DFT results

At the HSE12 level, Ag4 Sc1 Zr3 (space group I4mm) shows a computed band gap of 0.0 eV.

According to r²SCAN, Hg1 In1 Ni1 Rh1 (space group F-43m) (lattice parameters set to MgRhNiIn values) has a magnetic moment of 0.0 μB per atom.